Simulation summary

lithium tetrafluoroaluminate (P2₁/c, monoclinic) by r²SCAN, of the electrons alone, at long wavelengths → birefringence Δn 0.010, optical index n 1.405
NaBa₄Y₂B₈O₁₈IBr₂ (P4₂nm, tetragonal) by r²SCAN, of the electrons alone, at long wavelengths → birefringence Δn 0.009, optical index n 1.752
Mg₂Ti₃O₈ (P6₃mc, hexagonal) by r²SCANh, of the electrons alone, at long wavelengths → birefringence Δn 0.417, optical index n 2.079
TaO(AsO4) (P212121) by r²SCAN, of the electrons alone, at long wavelengths → birefringence Δn 0.084, optical index n 1.898
Ta₂W₂O₁₁ (C2/m, monoclinic) by r²SCAN+U, of the electrons alone, at long wavelengths → birefringence Δn 0.090, optical index n 2.258
LaBiV₂O₈ (I4̄, tetragonal) by r²SCAN, of the electrons alone, at long wavelengths → birefringence Δn 0.127, optical index n 2.324
LiCaBr3Cl2 (Ima2) by HSEsol, of the electrons alone, at long wavelengths → birefringence Δn 1.091, optical index n 2.036
Ti₂PoO₆ (P1̄, triclinic) by HSE06, of the electrons alone, at long wavelengths → birefringence Δn 0.100, optical index n 2.352
Bi₄As₄O₁₁S (P1, triclinic) by r²SCAN, of the electrons alone, at long wavelengths → birefringence Δn 0.151, optical index n 2.316
La2O2Te (P-3m1) by r²SCAN, of the electrons alone, at long wavelengths → birefringence Δn 0.034, optical index n 2.424
CsCr₃O₈ (Pnma, orthorhombic) by HSE06, on the structure from r²SCAN+U, of the electrons alone, at long wavelengths → birefringence Δn 0.244, optical index n 1.913
ZnIn3AsS4 (P1) by r²SCAN, of the electrons alone, at long wavelengths → birefringence Δn 0.029, optical index n 2.532